{"formula": "rhombohedral ordered Cd0.6Zn0.4S0.8Te0.2", "sg": "R3m", "xc": "PET-OMat-S+D3(BJ) (machine-learned potential)", "lowest zone-centre optic mode frequency (negative when imaginary) [1/cm]": 24.63}